Calculated properties

PBE0-D3(BJ)//ωB97X-D3(BJ) gives gaseous CrBr4 (name: chromium tetrabromide) (remark: not checked against measurements; the double hybrid and the other functionals disagree) a vertical IP of 9.80 eV.
B2GP-PLYP-D3(BJ)//ωB97X-D3(BJ) gives gaseous Rh(PF3)4 (name: tetrakis(trifluorophosphine)rhodium) (remark: not checked against measurements) a vertical IP of 8.27 eV, an adiabatic IE of 6.95 eV, a vertical electron affinity of 3.13 eV and an EA (adiabatic) of 4.14 eV.
r²SCAN-D4//ωB97X-D3(BJ) gives gaseous Ru(MeCp)H (name: hydrido(methylcyclopentadienyl)ruthenium) (remark: not checked against measurements) a vertical IP of 7.14 eV, an adiabatic IE of 6.83 eV and a vertical electron affinity of 0.47 eV.
B2GP-PLYP-D3(BJ)//ωB97X-D3(BJ) gives gaseous BH2(AsH3) (name: (arsine)dihydridoboron) (remark: not checked against measurements; the neutral has a lower form) a vertical IP of 6.62 eV, an adiabatic IE of 6.42 eV and an adiabatic EA with rearrangement of the anion of 3.42 eV.
PBE0-D3(BJ)//ωB97X-D3(BJ) predicts that gaseous SiHClBr2 (name: dibromochlorosilane) has a vertical IP of 10.60 eV and an adiabatic IE of 10.23 eV.
PBE0-D3(BJ)//ωB97X-D3(BJ) gives gaseous GaF3(CO) (name: carbonyltrifluorogallium) (remark: not checked against measurements) a vertical IP of 13.55 eV, a vertical electron affinity of 0.39 eV, an EA (adiabatic) of 1.93 eV and a first VDE of the corresponding monoanion of 3.23 eV.
r²SCAN-D4//ωB97X-D3(BJ) predicts that gaseous RuCl3 (name: ruthenium trichloride) (remark: not checked against measurements) has a vertical IP of 9.35 eV, an adiabatic IE of 9.25 eV, a vertical electron affinity of 2.73 eV, an EA (adiabatic) of 3.38 eV and a first VDE of the corresponding monoanion of 3.82 eV.
B2GP-PLYP-D3(BJ)//ωB97X-D3(BJ) predicts that gaseous Hdmpd (name: 2,4-dimethyl-1,3-pentadiene) has a vertical IP of 8.38 eV and an adiabatic IE of 7.87 eV.
PBE0-D3(BJ)//ωB97X-D3(BJ) gives gaseous Rh(EtCp)(CO)2 (name: dicarbonyl(ethylcyclopentadienyl)rhodium) (remark: not checked against measurements) a vertical IP of 7.42 eV, an adiabatic IE of 7.15 eV, an EA (adiabatic) of 0.53 eV and a first VDE of the corresponding monoanion of 1.31 eV.
r²SCAN-D4//ωB97X-D3(BJ) gives gaseous SbCl2(NHMe) (name: dichloro(methylamido)antimony) (remark: not checked against measurements) a vertical IP of 9.14 eV, an EA (adiabatic) of 1.62 eV and a first VDE of the corresponding monoanion of 2.69 eV.
ωB97M-V//ωB97X-D3(BJ) gives gaseous SeH(SiMe3) (name: hydrido(trimethylsilyl)selenium) (remark: not checked against measurements) a vertical IP of 8.77 eV and an adiabatic IE of 8.48 eV.
PBE0-D3(BJ)//ωB97X-D3(BJ) gives gaseous PtCl2(CO)2 (name: dicarbonyldichloroplatinum) (remark: not checked against measurements) a vertical IP of 10.03 eV, an adiabatic IE of 9.65 eV, a vertical electron affinity of 1.21 eV, an EA (adiabatic) of 1.89 eV and a first VDE of the corresponding monoanion of 3.00 eV.
ωB97M-V//ωB97X-D3(BJ) gives gaseous B(SiH3) (name: (silyl)boron) (remark: not checked against measurements; a structure keeps a stray imaginary mode) a vertical IP of 8.45 eV, an adiabatic IE of 8.23 eV, a vertical electron affinity of 0.73 eV and an EA (adiabatic) of 0.91 eV.
B2GP-PLYP-D3(BJ)//ωB97X-D3(BJ) predicts that gaseous Hf(NH2) (name: amidohafnium) (remark: not checked against measurements) has a vertical IP of 6.36 eV and an adiabatic IE of 6.27 eV.
CCSD(T)//ωB97X-D3(BJ) gives gaseous GeCl2(OH)2 (name: dichlorodihydroxygermane) (remark: not checked against measurements) a vertical IP of 12.00 eV, an adiabatic IE of 11.26 eV, an EA (adiabatic) of 1.23 eV and a first VDE of the corresponding monoanion of 3.38 eV.
r²SCAN-D4//ωB97X-D3(BJ) gives gaseous AlCl(OMe) (name: chloro(methoxo)aluminium) (remark: not checked against measurements) a vertical IP of 8.71 eV, an adiabatic IE of 7.46 eV, a vertical electron affinity of 1.27 eV, an EA (adiabatic) of 1.74 eV and a first VDE of the corresponding monoanion of 2.22 eV.
ωB97M-V//ωB97X-D3(BJ) predicts that gaseous Hf(MeCp)(NMe2)3 (name: tris(dimethylamido)(methylcyclopentadienyl)hafnium) (remark: not checked against measurements) has a vertical IP of 7.18 eV and an adiabatic IE of 6.71 eV.
B2GP-PLYP-D3(BJ)//ωB97X-D3(BJ) gives gaseous B(OiPr) (name: isopropoxoboron) (remark: not checked against measurements) a vertical IP of 8.78 eV and an adiabatic IE of 8.41 eV.
B2GP-PLYP-D3(BJ)//ωB97X-D3(BJ) predicts that gaseous ZrEt (name: ethylzirconium) (remark: not checked against measurements; a ground state's spin is unsure) has a vertical IP of 5.99 eV and an adiabatic ionization energy (rearranged cation) of 5.77 eV.
ωB97M-V//ωB97X-D3(BJ) predicts that gaseous [LiH]2 (name: lithium hydride dimer) (remark: not checked against measurements) has a vertical IP of 8.37 eV and an adiabatic IE of 7.13 eV.
PBE0-D3(BJ)//ωB97X-D3(BJ) gives gaseous MoO(NH2) (name: amidooxomolybdenum) (remark: not checked against measurements) a vertical IP of 7.76 eV, an adiabatic IE of 7.64 eV, a vertical electron affinity of 0.65 eV, an EA (adiabatic) of 0.71 eV and a first VDE of the corresponding monoanion of 0.71 eV.
B2GP-PLYP-D3(BJ)//ωB97X-D3(BJ) predicts that gaseous PdF3 (name: palladium trifluoride) (remark: not checked against measurements; the double hybrid and the other functionals disagree; spin-contaminated; an electronic state is unsure) has a vertical IP of 13.63 eV.
r²SCAN-D4//ωB97X-D3(BJ) predicts that gaseous Ge(OH) (name: hydroxogermanium) (remark: not checked against measurements) has a vertical IP of 7.25 eV, an adiabatic IE of 6.97 eV, a vertical electron affinity of 0.63 eV, an EA (adiabatic) of 0.74 eV and a first VDE of the corresponding monoanion of 0.84 eV.
r²SCAN-D4//ωB97X-D3(BJ) gives gaseous GeCl3(OtBu) (name: (tert-butoxy)trichlorogermane) (remark: not checked against measurements) a vertical IP of 9.96 eV, a vertical electron affinity of 0.27 eV, an EA (adiabatic) of 1.71 eV and a first VDE of the corresponding monoanion of 3.27 eV.
ωB97M-V//ωB97X-D3(BJ) gives gaseous SiCl3(NHtBu) (name: (tert-butylamino)trichlorosilane) (remark: not checked against measurements) a vertical IP of 9.46 eV, an adiabatic IE of 8.88 eV, an EA (adiabatic) of 0.19 eV and a first VDE of the corresponding monoanion of 2.36 eV.
CCSD(T)//ωB97X-D3(BJ) predicts that gaseous IrClBr (name: bromochloroiridium) (remark: not checked against measurements) has a vertical IP of 9.81 eV, a vertical electron affinity of 3.01 eV, an EA (adiabatic) of 3.12 eV and a first VDE of the corresponding monoanion of 3.23 eV.
ωB97M-V//ωB97X-D3(BJ) gives gaseous CH2 (name: methylene) (remark: not checked against measurements) a vertical IP of 10.32 eV and a vertical electron affinity of 0.17 eV.
ωB97M-V//ωB97X-D3(BJ) predicts that gaseous Ti(NMe2)2(OH) (name: bis(dimethylamido)(hydroxo)titanium) (remark: not checked against measurements) has a vertical IP of 6.36 eV and an adiabatic IE of 6.16 eV.
PBE0-D3(BJ)//ωB97X-D3(BJ) predicts that gaseous AlMe2(NEtMe) (name: (ethylmethylamido)dimethylaluminium) has a vertical IP of 7.90 eV.
r²SCAN-D4//ωB97X-D3(BJ) predicts that gaseous Zr(NEtMe)3 (name: tris(ethylmethylamido)zirconium) (remark: not checked against measurements) has a vertical IP of 5.11 eV and an adiabatic ionization energy (rearranged cation) of 4.74 eV.
B2GP-PLYP-D3(BJ)//ωB97X-D3(BJ) gives gaseous Sc(NCO)3 (name: tris(isocyanato)scandium) (remark: not checked against measurements) a vertical IP of 10.58 eV, an adiabatic IE of 10.43 eV, a vertical electron affinity of 1.54 eV, an EA (adiabatic) of 1.86 eV and a first VDE of the corresponding monoanion of 2.28 eV.
PBE0-D3(BJ)//ωB97X-D3(BJ) predicts that gaseous Al(EtCp)Me (name: (ethylcyclopentadienyl)(methyl)aluminium) (remark: not checked against measurements) has a vertical IP of 6.02 eV, an adiabatic IE of 4.90 eV, a vertical electron affinity of 0.19 eV, an adiabatic EA with rearrangement of the anion of 0.92 eV and a VDE of the rearranged anion of 1.85 eV.